Calculated properties

TeS2O8 [C2/c] was studied in r2SCAN+rVV10, where its cell volume per atom equals 13.4 Å³ per atom.
Au4 Mn3 O8 [P4_12_12, No. 92] was studied in r2SCAN+U, where its theoretical density equals 9.45 g/cm^3 and its energy relative to competing phases equals 128 meV atom⁻¹.
Ga1 In2 Ni3 [P6/mmm, No. 191] was studied in DFT-r2SCAN, where its lowest principal resistivity ρ_min at room temperature (phonon scattering only) equals 3.07 μΩ·cm, its ratio of the largest to the smallest principal resistivity equals 8.50, its phonon contribution to the resistivity at 77 K (Ziman formula, r2SCAN meta-GGA) equals 1.13 μΩ·cm, its r2SCAN phonon-limited TCR at room temperature equals 0.363 % per K, its Drude mean free time of electrons at room temperature from the r2SCAN functional equals 24.3 fs and its plasma energy ħω_p (r2SCAN) equals 5.19 eV.
The (10-17) surface of CoSc(BO3)2 [R-3] (no spin) was studied in DFT-r2SCAN (remark: may be polar), where its surface energy per unit area equals 1.81 J/m².